Computed values

reaction Ru(PhEt)(chd)* → Ru(cyclo[C(CH2CH2)CHCHCHCHCH])(chd)* + H* on Ru(10-15) precovered with 5.9 NH per nm², 1.69 nm² cell, PhEt: ethylbenzene, chd: 1,3-cyclohexadiene / optB88-vdW//rev-vdW-DF2 (remark: the same calculation in rev-vdW-DF2 missed its lab check on clean surfaces' barriers; a bond is so stretched that an adsorbate may be little more than its pieces; the layer rearranges into a higher form than its reference, and a lower one may exist; an adsorbate's ring lies on the surface, and has nearly left its metal; it may split as it lands; the search may have missed a lower arrangement of the layer) / transition-state energy relative to the adsorbed reactant 1.03 eV
the reaction AlH(CH3)2* → Al(CH3)2* + H* on Al-terminated RuAl(100) precovered with 14.9 Al per nm², 1.07 nm² cell / r2SCAN+rVV10//rev-vdW-DF2 (remark: the same calculation in rev-vdW-DF2 missed its lab check on clean surfaces' barriers; the barrier may be too high, as the path starts above the reactants' lowest state; the layer is metastable) / transition-state energy relative to the adsorbed reactant 0.34 eV / reverse activation barrier from the separately adsorbed products 0.20 eV / saddle-point energy with respect to the gaseous reactant -1.38 eV / ETS(covered) − ETS(clean), both relative to the gas phase -0.42 eV
dissociation of adsorbed CH₃CH₂I into adsorbed CH₂CH₂I and H on Pt(111) / r2SCAN+rVV10//rev-vdW-DF2 (remark: the same calculation in rev-vdW-DF2 missed its lab check; further bonds break past the saddle) / transition-state energy relative to the adsorbed reactant 0.25 eV / saddle-point energy with respect to the gaseous reactant -1.23 eV
H₂O* → OH* + H* on Ir(111) precovered with 2.9 CH₂CHCH₂/nm², lateral cell area: 1.03 nm² / optB88-vdW//rev-vdW-DF2 (remark: the same calculation in rev-vdW-DF2 missed its lab check on clean surfaces' barriers) / transition-state energy relative to the adsorbed reactant 0.66 eV / reverse activation barrier from the separately adsorbed products 0.67 eV